Q: What does DFT (PBE) give for a neutral missing Pt atom in L11 PtPd (32-atom cell) (remark: doubtful)?
A: The DOS near EF (about ±0.4 eV) is 1.520 states/eV per atom.

Task: estimate the MS2 result for rock-salt HfN (Fm-3m).
Answer: DOS near EF (about ±0.4 eV) 0.276 states/eV per atom

Task: estimate the DFT (PBEsol) result for PtAg3Cu4 (Cm).
Answer: DOS near EF (about ±0.4 eV) 0.319 states/eV per atom

Task: estimate the DFT (PBEsol) result for a Cu substitutional on Pt in PtPdSi2 (Pmc21) (1 in 8).
Answer: DOS near EF (about ±0.4 eV) 0.266 states/eV per atom

Task: estimate the DFT (PBE) result for a Li substitutional on Au (6-fold site) in Cs4Au7Sn2 (R-3m) (1 in 14).
Answer: DOS near EF (about ±0.4 eV) 0.245 states/eV per atom

Q: What does revTPSS give for a Cd substitutional on Fe in LiNbO3-type InFeO3 (12.5% Cd) (remark: not the ground state)?
A: The DOS near EF (about ±0.4 eV) is 0.195 states/eV per atom, the spin polarisation in the vicinity of the Fermi level is 54.85 %, the total magnetization of the cell is 34 Bohr magnetons and the maximum spin magnetic moment on a single atom is 4.024 Bohr magnetons.

Q: What does r2SCAN meta-GGA give for an O substitutional on N (next to 4 Ta and 2 W) in Ta3VW2N6 (Pmm2) (8.33% O)?
A: The DOS near EF (about ±0.4 eV) is 0.395 states/eV per atom.

Task: estimate the WC result for a neutral missing Cu atom in CuGaS2 (P3m1) (under -4.5% of biaxial strain in the (0001) plane, 36-atom cell) (remark: doubtful: the average over energy may be far from the value at the Fermi level itself, and can even change the other way).
Answer: DOS near EF (about ±0.4 eV) 0.137 states/eV per atom

Task: estimate the DFT (PBEsol) result for a neutral missing C atom (next to 6 Ti) in TiTaAlC (P-3m1) (32-atom cell).
Answer: DOS near EF (about ±0.4 eV) 0.418 states/eV per atom

Task: estimate the DFT (PBEsol) result for a neutral B vacancy (site 1 of 2) in Li4Pt3Pd3B2 (P21) (24-atom cell).
Answer: DOS near EF (about ±0.4 eV) 0.321 states/eV per atom

Experimentally, ScMnO3 (P63cm) has an ordered moment of 4 μB (hexagonal YMnO3 type, for Mn, approximate, neutron diffraction).
Task: estimate the DFT-LDA result for ScMnO3 (P63cm).
Answer: DOS near EF (about ±0.4 eV) 0.160 states/eV per atom, spin polarisation in the vicinity of the Fermi level -11.97 % and maximum spin magnetic moment on a single atom 3.401 Bohr magnetons

Q: What does r2SCAN meta-GGA give for Fe4Pt4NiPd3 (P1)?
A: The DOS near EF (about ±0.4 eV) is 0.706 states/eV per atom, the spin polarisation in the vicinity of the Fermi level is -55.04 % and the maximum spin magnetic moment on a single atom is 3.364 Bohr magnetons.

Task: estimate the DFT (PBEsol) result for a neutral Ge vacancy (next to 1 Ge and 3 Sn) in SnSi3Ge4 (P3m1) (32-atom cell).
Answer: DOS near EF (about ±0.4 eV) 0.203 states/eV per atom

Q: What does PBE+D3 give for Ag3NO4 (P-43n) (remark: doubtful)?
A: The DOS near EF (about ±0.4 eV) is 0.066 states/eV per atom.

Q: What does r2SCAN meta-GGA give for a Nb substitutional on W in ordered W0.25Mo0.75N (P-3m1) (1 in 4)?
A: The DOS near EF (about ±0.4 eV) is 0.383 states/eV per atom.

Q: What does DFT-LDA give for Pd (remark: doubtful)?
A: The DOS near EF (about ±0.4 eV) is 1.615 states/eV per atom.

Q: What does DFT (PBEsol) give for an O substitutional on N in Ti2CN (Pmmn) (1 in 8)?
A: The DOS near EF (about ±0.4 eV) is 0.296 states/eV per atom.

Task: estimate the DFT (PBEsol) result for a N substitutional on O (next to 3 Cu and 1 Zn) in CuZnO2 (P3m1) (1 in 18).
Answer: DOS near EF (about ±0.4 eV) 0.706 states/eV per atom

Q: What does DFT (PBEsol) give for Pt substituting for Pd in C15 Laves phase BaPd2 (Fd-3m) (1 in 16)?
A: The DOS near EF (about ±0.4 eV) is 0.309 states/eV per atom.

Q: What does WC give for Hf3ZrNb4N8 (P-6m2)?
A: The DOS near EF (about ±0.4 eV) is 0.361 states/eV per atom.

In experiments on TiFeO3 (R-3), the ordered moment is 4 μB (for Fe, approximate, neutron diffraction).
Task: estimate the r2SCAN meta-GGA result for ilmenite TiFeO3 (R-3).
Answer: DOS near EF (about ±0.4 eV) 0.324 states/eV per atom, spin polarisation in the vicinity of the Fermi level -95.60 % and maximum spin magnetic moment on a single atom 3.494 Bohr magnetons

Task: estimate the DFT-LDA result for a two-dimensional structure of VSnSe2S2 (remark: doubtful: the average over energy may be far from the value at the Fermi level itself, and can even change the other way).
Answer: DOS near EF (about ±0.4 eV) 0.467 states/eV per atom

Task: estimate the DFT (PBEsol) result for a neutral W antisite on the Re site (next to 9 Re and 3 W) in WRe2 (P-3m1) (24-atom cell).
Answer: DOS near EF (about ±0.4 eV) 0.845 states/eV per atom

Task: estimate the DFT (PBE) result for a neutral Ge antisite on the Ta site in A15 Ta3Ge (32-atom cell).
Answer: DOS near EF (about ±0.4 eV) 0.713 states/eV per atom

Q: What does WC give for PtNiGe2(100) (Pmn21) (5.4 Å film)?
A: The DOS near EF (about ±0.4 eV) is 0.521 states/eV per atom.

Task: estimate the r2SCAN+D3(BJ) result for MoSeTe (P21/m).
Answer: DOS near EF (about ±0.4 eV) 0.307 states/eV per atom

Q: What does r2SCAN meta-GGA give for a vanadium substitutional on Ru in Sr2RuSnO6 (I4/m) (1 in 4)?
A: The DOS near EF (about ±0.4 eV) is 0.208 states/eV per atom, the spin polarisation in the vicinity of the Fermi level is -61.15 %, the total magnetization of the cell is 6.797 Bohr magnetons and the maximum spin magnetic moment on a single atom is 1.137 Bohr magnetons.

Task: estimate the rev-vdW-DF2 result for a Ta substitutional on Nb in NbWSe3Te (P3m1) (1 in 4) (remark: doubtful: the average over energy may be far from the value at the Fermi level itself, and can even change the other way).
Answer: DOS near EF (about ±0.4 eV) 0.451 states/eV per atom

Q: What does r2SCAN+D3(BJ) give for Cd substituting for Ti in α-TiCl3 (R-3) (25% Cd) (remark: doubtful)?
A: The DOS near EF (about ±0.4 eV) is 0.388 states/eV per atom and the spin polarisation in the vicinity of the Fermi level is 54.34 %.

Task: estimate the PW91 result for TaNbCN (P3m1).
Answer: DOS near EF (about ±0.4 eV) 0.371 states/eV per atom

Task: estimate the DFT-LDA result for a B substitutional on C in Si3C (R3m) (25% B) (remark: doubtful).
Answer: DOS near EF (about ±0.4 eV) 0.167 states/eV per atom

Q: What does RPBE give for TaCrMoC3 (P3m1) (under +1% of biaxial strain in the (0001) plane)?
A: The DOS near EF (about ±0.4 eV) is 0.475 states/eV per atom, the spin polarisation in the vicinity of the Fermi level is 7.33 % and the maximum spin magnetic moment on a single atom is 1.872 Bohr magnetons.